Relaxed structures from a DFT study of the aqueous equilibrium [Ir(H2O)6]³⁺ + C3H4N2 ⇌ [Ir(C3H4N2)(H2O)5]³⁺ + H2O; ligand, in any protonation state: pyrazole

They can include metastable forms and fragments. Learned potentials proposed many of the starting structures.

A dissolved species (3 C, 14 H, 1 Ir, 2 N and 5 O atoms, charge +3, singlet), relaxed in B3LYP-D4 in a continuum of water:
25
pbc="F F F"
Ir -0.025 -0.864 0.284
C 0.007 2.802 -1.665
C 0.727 3.207 -0.546
C 0.829 2.064 0.262
N 0.21 1.035 -0.339
N -0.283 1.497 -1.504
H -0.318 3.338 -2.554
H 1.124 4.197 -0.34
H 1.309 1.927 1.228
O 0.931 -1.555 -1.411
O -1.838 -0.933 -0.698
O 1.795 -0.871 1.247
O -0.256 -2.855 0.903
O -0.89 -0.178 2.023
H -2.09 -1.83 -0.986
H 0.411 -1.453 -2.23
H -1.166 -3.087 1.164
H -1.454 0.611 1.916
H 1.811 -0.329 2.058
H 1.156 -2.503 -1.354
H -0.818 0.885 -2.12
H -1.441 -0.846 2.474
H 0.313 -3.102 1.655
H 2.539 -0.559 0.697
H -2.584 -0.597 -0.166

A dissolved species (3 C, 14 H, 1 Ir, 2 N and 5 O atoms, charge +3, singlet), relaxed in B3LYP-D4 in a continuum of water:
25
pbc="F F F"
Ir -0.226 -0.781 0.262
C 1.296 2.667 -1.474
C 0.332 3.296 -0.695
C -0.323 2.262 -0.009
N 0.216 1.084 -0.358
N 1.195 1.343 -1.246
H 2.04 3.055 -2.167
H 0.128 4.362 -0.631
H -1.142 2.301 0.705
O 1.665 -1.385 -0.298
O -0.974 -1.25 -1.603
O -0.691 -2.738 0.859
O -2.103 -0.137 0.824
O 0.514 -0.315 2.129
H -2.537 -0.715 1.48
H 2.297 -1.416 0.445
H -0.339 -1.142 -2.336
H -1.361 -2.806 1.563
H 0.14 0.499 2.517
H 1.762 0.586 -1.625
H -1.295 -2.17 -1.658
H 0.079 -3.251 1.168
H -2.725 -0.062 0.076
H 1.69 -2.267 -0.715
H 0.361 -1.021 2.786

A dissolved species (3 C, 14 H, 1 Ir, 2 N and 5 O atoms, charge +3, singlet), relaxed in B3LYP-D4 in a continuum of water:
25
pbc="F F F"
Ir -0.027 0.337 0.787
C -0.616 -1.125 -3.051
C 0.772 -1.208 -3.067
C 1.185 -0.74 -1.81
N 0.109 -0.397 -1.085
N -0.974 -0.635 -1.849
H -1.369 -1.376 -3.795
H 1.403 -1.559 -3.878
H 2.184 -0.631 -1.395
O -0.187 1.135 2.719
O 2.001 0.711 0.786
O 0.279 -1.557 1.545
O -2.054 -0.055 0.758
O -0.334 2.237 0.046
H -0.764 0.625 3.317
H -2.303 -0.839 1.282
H 2.443 0.435 1.611
H 0.973 -2.068 1.087
H -0.631 2.869 0.728
H -1.91 -0.462 -1.482
H 2.219 1.655 0.665
H -2.601 0.683 1.088
H -0.987 2.294 -0.677
H 0.666 1.228 3.182
H 0.523 -1.557 2.49

A dissolved species (3 C, 14 H, 1 Ir, 2 N and 5 O atoms, charge +3, singlet), relaxed in B3LYP-D4 in a continuum of water:
25
pbc="F F F"
Ir -0.575 -0.171 -0.615
C 2.468 0.144 2.191
C 2.24 1.508 2.05
C 1.209 1.617 1.106
N 0.842 0.391 0.702
N 1.611 -0.492 1.369
H 3.166 -0.419 2.807
H 2.752 2.318 2.563
H 0.72 2.498 0.698
O -0.42 1.662 -1.549
O -2.025 -0.769 -2.006
O -0.688 -2 0.334
O 0.857 -0.89 -1.915
O -2.022 0.629 0.616
H -0.707 -2.757 -0.281
H -1.838 0.539 1.57
H -0.216 1.592 -2.5
H 1.495 -1.513 -1.518
H -2.492 -0.027 -2.432
H -2.906 0.239 0.474
H 0.471 -1.356 -2.681
H 1.483 -1.494 1.235
H -1.473 -2.093 0.907
H -1.235 2.194 -1.483
H -2.717 -1.35 -1.642

A dissolved species with 12 outer waters (3 C, 38 H, 1 Ir, 2 N and 17 O atoms, charge +3, singlet), relaxed in B3LYP-D4 in a continuum of water:
61
pbc="F F F"
Ir 0.799 -0.731 -0.531
C 4.235 -1.442 1.672
C 4.113 -0.101 2.017
C 2.984 0.36 1.319
N 2.463 -0.643 0.599
N 3.23 -1.727 0.821
H 4.952 -2.207 1.962
H 4.755 0.47 2.683
H 2.525 1.344 1.298
O 0.853 1.325 -0.761
O -0.937 -0.901 -1.69
O 0.802 -2.783 -0.304
O 1.919 -1.003 -2.253
O -0.296 -0.441 1.188
H 0.662 -3.225 -1.176
H 0.051 -0.991 1.96
H 1.194 1.531 -1.672
H 1.594 -1.804 -2.734
H -1.071 -0.156 -2.343
H -1.248 -0.705 1.033
H 1.82 -0.207 -2.853
H 2.977 -2.618 0.396
H 0.148 -3.149 0.375
H -0.053 1.755 -0.731
H -1.74 -0.91 -1.108
O -1.501 2.542 -0.93
H -1.419 3.507 -0.878
H -2.195 2.289 -0.262
O 1.467 1.325 -3.363
H 2.002 1.895 -3.969
H 0.524 1.383 -3.63
O 0.838 -3.393 -2.948
H 1.376 -4.121 -3.298
H 0.018 -3.403 -3.468
O -2.749 -0.834 0.309
H -3.11 0.063 0.541
H -3.406 -1.493 0.578
O -0.703 -3.71 1.614
H -1.644 -3.49 1.533
H -0.367 -3.137 2.339
O -0.467 0.022 4.955
H -1.275 -0.236 5.424
H -0.756 0.682 4.282
O -5.627 2.931 1.402
H -6.172 2.493 2.075
H -5.57 3.853 1.699
O 3.054 2.86 -4.954
H 2.939 2.709 -5.906
H 2.915 3.814 -4.841
O 0.514 -1.817 3.252
H 0.192 -1.216 3.978
H 1.478 -1.869 3.34
O -3.212 1.713 0.973
H -4.066 2.168 1.176
H -2.628 1.815 1.757
O -1.282 1.202 -3.29
H -1.515 1.814 -2.55
H -2.03 1.213 -3.907
O -1.102 1.708 2.815
H -0.605 2.54 2.822
H -0.645 1.135 2.163
